PET-OMat-S (machine-learned potential) gives the Hf2N3Sc (10-10) surface (P-3m1) (5.5 Å film) a surface energy of 2.66 J m⁻².

HSE06 predicts that the AuRbS2 (100) surface (Cmcm) (5.7 Å film) has a surface energy of 0.15 J m⁻².

HSE12s gives the FeHf4Si (110) surface (P4/mcc) (9.0 Å film) (remark: doubtful: it includes the strain energy of another functional's geometry) a surface energy of 1.82 J m⁻².

PBEsol gives the CoGa6Ni2 (10-10) surface (P-3m1) (3.5 Å film) a surface energy of 1.52 J m⁻².

r2SCAN gives the Ga10PdSr2 (101) surface (I4/mmm) (12.9 Å film) a surface energy of 0.88 J m⁻².

PBEsol predicts that the Ag4Ba3Sn2 (001) surface (C2/m) (9.3 Å film) has a surface energy of 0.51 J m⁻².

HISS predicts that the Ge3LaNi (100) surface (I4mm) (6.6 Å film) (remark: doubtful: it includes the strain energy of another functional's geometry) has a surface energy of 0.94 J m⁻².

HSE06 predicts that the RhRu5Ta6 (100) surface (C2/m) (12.5 Å film) (remark: doubtful: it includes the strain energy of another functional's geometry) has a surface energy of 3.20 J m⁻².

PBEsol+SOC predicts that a (100) slab of Rb2CrCl4 (rubidium tetrachlorochromate(II)) (I4/mmm) (5.0 Å film) (remark: doubtful: it includes the strain energy of another functional's geometry) has a surface energy of 0.19 J m⁻².

mBEEF gives the GaLa2Te (001) surface (Cmcm) (13.1 Å film) (remark: doubtful: it includes the strain energy of another functional's geometry) a surface energy of 0.77 J m⁻².

rev-vdW-DF2 gives the (110) surface of NbRu5Al4 (P4/mmm) (8.6 Å film) (remark: doubtful: it includes the strain energy of another functional's geometry) a surface energy of 2.49 J m⁻².

PBEsol gives the CoGaMn (110) surface (I4mm) (6.3 Å film) a surface energy of 1.56 J m⁻².

r2SCAN gives the In2SSe (110) surface (Pmn21) (7.6 Å film) a surface energy of 0.40 J m⁻².

r2SCAN predicts that the BiCuMnSe3 (010) surface (P21/m) (3.9 Å film) (remark: not the ground state) has a surface energy of 0.21 J m⁻².

r2SCAN+D3(BJ)+SOC gives the Ba3Sr (100) surface (C2/m) (6.1 Å film) (remark: doubtful: it includes the strain energy of another functional's geometry) a surface energy of 0.34 J m⁻².

r2SCAN+rVV10 gives the FeIO6Rb (11-20) surface (P312) (7.5 Å film) (remark: doubtful: it includes the strain energy of another functional's geometry) a surface energy of 0.82 J m⁻².

r2SCAN predicts that the (10-10) surface of Mg3La3Pd2In (P-62m) (19.6 Å film) has a surface energy of 0.99 J m⁻².

r2SCAN gives the Ta5W (110) surface (P4/mmm) (4.6 Å film) a surface energy of 2.74 J m⁻².

SevenNet-0 (machine-learned potential) gives the (100) surface of Fe2B (I4/mcm) (10.0 Å film) a surface energy of 3.00 J m⁻².

HISS gives the BaLa3 (110) surface (P4/mmm) (7.9 Å film) (remark: doubtful: it includes the strain energy of another functional's geometry) a surface energy of 0.53 J m⁻².

r2SCAN predicts that the (001) surface of TaNbWMo3 (P21/m) (8.5 Å film) has a surface energy of 3.49 J m⁻².

HISS gives the AsGaInP (010) surface (Pmm2) (18.3 Å film) (remark: doubtful: it includes the strain energy of another functional's geometry) a surface energy of 0.73 J m⁻².

LDA gives the C5Zr6 (110) surface (C2/m) (4.7 Å film) (remark: doubtful: it includes the strain energy of another functional's geometry) a surface energy of 2.88 J m⁻².

PET-MAD-S 1.6 (machine-learned potential) gives the AuCuPd2Sn4 (11-20) surface (P-3m1) (10.3 Å film) a surface energy of 0.94 J m⁻².